HgGa₆GeAs₈ [F-43m, #216]; r2SCAN meta-GGA; net spin moment: 0.00 Bohr magnetons per atom
CuZn₉O₁₀ [P1, #1]; r2SCAN meta-GGA (remark: the magnetic order is undecided); net spin moment: 0.05 Bohr magnetons per atom